First-principles data

trigonal SrInPuCl6 [P-31c, no. 163] by hybrid DFT (HSE06) => calculated band gap 3.24 eV
PbZrO4 [I41/a] by GW (G₀W₀@r²SCAN) => calculated band gap 3.04 eV
cubic Fr2LiYBr6 [Fm-3m, no. 225] by hybrid DFT (HSE06) => calculated band gap 5.31 eV
orthorhombic NaYUS4 [Imma, no. 74] by hybrid DFT (HSE06) => calculated band gap 2.48 eV
rhombohedral Y6RhO12 [R-3, no. 148] by hybrid DFT (HSE06) => calculated band gap 1.41 eV
trigonal Rb3ErNb2O8 [P-3m1, no. 164] by DFT (r2SCAN) (remark: 4f levels left out) => calculated band gap 4.92 eV
orthorhombic LaNiGe3 [Cmmm, no. 65] by DFT (r2SCAN) => calculated band gap 0.00 eV
rhombohedral RbK2LaF6 [R3, no. 146] by hybrid DFT (HSE06) => calculated band gap 8.14 eV
monoclinic Ba8Y4Cu12O27 [C2/m, no. 12] by hybrid DFT (HSE06) => calculated band gap 0.00 eV
Tl3BiTe [P21/m] by hybrid DFT (HSE06) => calculated band gap 0.00 eV
Sr3GaN3 [Pnma] by hybrid DFT (HSE06) => calculated band gap 2.07 eV
RbRa2IO6 [R-3] by hybrid DFT (HSE06) => calculated band gap 4.48 eV
tetragonal Ba2Pd4BiSb3 [P-4m2, no. 115] by hybrid DFT (HSE06) => calculated band gap 0.00 eV
monoclinic FrHS3 [P2_1, no. 4] by hybrid DFT (HSE06) => calculated band gap 2.81 eV
orthorhombic Na2PbNpF8 [Pmmm, no. 47] by hybrid DFT (HSE06) => calculated band gap 3.25 eV
C7H7ClCoN2O4 [C2/c] by hybrid DFT (HSE06) => calculated band gap 4.41 eV